formula, space group, system, functional, remark, result
reconstruction of clean monoclinic HfO2(001) in which 2 Cl were then put in place of O at 2.8 per nm², -, "recoil ejection of Cl from the surface, T = 0 K, cell area A = 1.06 nm², outward recoil ⊥ surface, Cl bound to 3 substrate Hf atoms, height −2.26 Å relative to the topmost atom", RPBE on r2SCAN geometries, not checked against measurements, unrelaxed removal energy of neutral Cl (all atoms fixed) 5.05 eV
alpha-quartz silica, "P3_221, trigonal", "Mg_Si-Hf_Si complex, charge -1, spin 1/2, about C1 symmetry, nucleus: Si with 4 O at 1.61 to 1.65 Å, 4.15 Å from the atom with the most spin", PBEsol on HSE06 geometries, "HSE06, which gave the structure, may spread the hole too far; the isotropic part lacks core polarization", isotropic hyperfine interaction with the ²⁹Si nucleus 1.07 MHz; ²⁹Si anisotropic HFCC A_aniso (A∥ = A_iso + 2A_aniso) -0.19 MHz